Computed values

monoclinic HfO2 (P21/c), Ir on Hf's site, net spin 1 μB at charge -4 and 0 μB at charge -5, in a metastable form at charge -5; DD-r2SCAN (remark: one charge is never the lowest (negative U); an unsure charge correction); total mass-weighted distortion ΔQ (-4/-5) 4.54 amu^½ Å; peak atomic displacement for the -4/-5 charge-state pair 0.26 angstrom
diamond cubic Si (Fd-3m), vacancy of Si next to interstitial H, net spin 0 μB at charge +1 and 1 μB at charge 0; HISS; total mass-weighted distortion ΔQ (+1/0) 4.08 amu^½ Å; peak atomic displacement for the +1/0 charge-state pair 0.41 angstrom
wurtzite GaN (P63mc), F on N's site, net spin 1 μB at charge +1 and 0 μB at charge 0; DD-r2SCAN (remark: one charge is never the lowest (negative U)); total mass-weighted distortion ΔQ (+1/0) 5.19 amu^½ Å; peak atomic displacement for the +1/0 charge-state pair 0.47 angstrom
4H-SiC (P63mc), interstitial Rh, net spin 1 μB at charge 0 and 0 μB at charge -1; HSE06; total mass-weighted distortion ΔQ (0/-1) 3.80 amu^½ Å; peak atomic displacement for the 0/-1 charge-state pair 0.37 angstrom
beta-Si₃N₄, nearest-neighbor Hᵢ–P_Si pair, total magnetic moment 0 μB for q = +2 and 1 μB for q = +1, metastable configuration at q = +2; HSE06 (remark: it has rearranged away from the named sites; one charge is never the lowest (negative U); the pair isn't bound at some charges); total mass-weighted distortion ΔQ (+2/+1) 1.90 amu^½ Å; peak atomic displacement for the +2/+1 charge-state pair 1.16 angstrom
alpha-quartz SiO₂ (No. 154), nearest-neighbor Hᵢ–Hᵢ pair, total magnetization (μB): 1 for q = -1, 0 for q = -2; r2SCAN (remark: one charge is never the lowest (negative U); the pair isn't bound at some charges); total mass-weighted distortion ΔQ (-1/-2) 4.78 amu^½ Å; peak atomic displacement for the -1/-2 charge-state pair 0.81 angstrom
interstitial H near the interface of amorphous Al2O3 on amorphous In3GaZn2O8, 3.2 Å into the amorphous Al2O3 from interface 1, bonded to 1 O at charge +1, bonded to 3 Al at charge -1; HSE06 (remark: one site in one model; one charge is only metastable; this method missed its lab check; includes rebonding); mass-weighted distortion ΔQ (+1/0) 7.1 amu^½ Å